First-principles data

In2AlAs3 (P3m1) by SevenNet-0 (machine-learned potential) => formation enthalpy -0.3 eV/atom
HfPtS2Se2 (P2/m) by MACE-MPA-0+D3(BJ) (machine-learned potential) => formation enthalpy -0.9 eV/atom
MnPtNiIn (F-43m) by revPBE (remark: doubtful: it includes the strain energy of another functional's geometry) => formation enthalpy -0.2 eV/atom
MgPbSe2 (P3m1) by revPBE => formation enthalpy -0.8 eV/atom
TlGaF4 (I-4m2) by GGA-PBEsol => formation enthalpy -2.3 eV/atom
HfSn3O6 (P4/mmm) by GGA-PBEsol => formation enthalpy -1.9 eV/atom
AlBNP (Pmm2) by GGA-PBEsol => formation enthalpy -0.4 eV/atom
Y2GaAlO6 (R3) by SevenNet-0+D3(BJ) (machine-learned potential) => formation enthalpy -3.1 eV/atom
Sc5BN6 (P3m1) by PET-OMAD-S (machine-learned potential) => formation enthalpy -1.4 eV/atom
Mo2CoNiSi2 (R-3m) by DFT-LDA (remark: doubtful: it includes the strain energy of another functional's geometry) => formation enthalpy 0.0 eV/atom
TaNb2CN2 (Cm) by AM05 => formation enthalpy -1.1 eV/atom
CuAu2In3 (P3m1) by r2SCAN meta-GGA (remark: doubtful: it includes the strain energy of another functional's geometry) => formation enthalpy 0.0 eV/atom
Ga2NP (P3m1) by rev-vdW-DF2 => formation enthalpy -0.2 eV/atom
VSe2, sheet by PET-OMat-S (machine-learned potential) => formation enthalpy -0.7 eV/atom
GaGe2SbS5, nanosheet by GGA-PBE => formation enthalpy -0.3 eV/atom
La3BiAl2O9 (P4/mmm) by r2SCAN meta-GGA (remark: doubtful: it includes the strain energy of another functional's geometry) => formation enthalpy -2.9 eV/atom
GaBP2 (P3m1) by r2SCAN meta-GGA => formation enthalpy -0.2 eV/atom
ordered GaTe0.5Se0.5 (P63mc) by rev-vdW-DF2 => formation enthalpy -0.4 eV/atom
Sr2ZrRuO6 (I4/m) by optB88-vdW (remark: doubtful: it includes the strain energy of another functional's geometry) => formation enthalpy -2.9 eV/atom
Ba4Zr3PbO12 (Im-3m) by MACE-MPA-0 (machine-learned potential) => formation enthalpy -3.0 eV/atom
GeSb2S4 (I-4m2) by LAK (remark: doubtful: it includes the strain energy of another functional's geometry) => formation enthalpy -0.1 eV/atom
Ag2BiAsSnS6 (P312) by DFT-LDA => formation enthalpy -0.3 eV/atom
PbTi2NbO6 (P4/mmm) by r2SCAN meta-GGA (remark: doubtful: it includes the strain energy of another functional's geometry) => formation enthalpy -2.3 eV/atom
ordered W0.75Mo0.25O3 (I4mm) by GGA-PBEsol => formation enthalpy -2.2 eV/atom
Ba4PbHf5O15 (P4/mmm) by MACE-MPA-0 (machine-learned potential) => formation enthalpy -3.4 eV/atom
InAlO3 (C2/m) by DFT-LDA => formation enthalpy -2.6 eV/atom
chalcopyrite zinc germanium arsenide by r2SCAN meta-GGA => formation enthalpy -0.2 eV/atom; vs experiment: formation enthalpy = -73.2 kJ/mol
HfNb5N6 (Cmmm) by PET-OMAD-S (machine-learned potential) => formation enthalpy -1.3 eV/atom
Cu2ZnPbS4 (Pmn21) by SCAN (remark: doubtful: it includes the strain energy of another functional's geometry) => formation enthalpy -0.5 eV/atom
Cu2ZnSiO4 (P-3m1) by SevenNet-0 (machine-learned potential) => formation enthalpy -1.1 eV/atom
CsNa2 (P63/mmc) by DFT-LDA => formation enthalpy 0.0 eV/atom
CuPt-ordered In0.5Al0.5P (R3m) by GGA-PBEsol => formation enthalpy -0.4 eV/atom